First-principles data

Crystal	Space group	Case	Method	Remark	Typical Ru–Ru nearest-neighbor distance [angstrom]	Typical shortest Ru–Ni distance for each Ru atom [angstrom]	Typical shortest Ru–Si distance for each Ru atom [angstrom]	Typical Ni–Ni nearest-neighbor distance [angstrom]	Typical shortest Ni–Si distance for each Ni atom [angstrom]	Typical Si–Si nearest-neighbor distance [angstrom]
NiSi	Pnma	randomly placed Ru atoms on Ni sites, 6.2 per 100 lattice sites, or 12% of the Ni sites	DFT (PBEsol)	a cell changed shape, which a film might not allow	3.55	2.73	2.32	2.67	2.28	2.62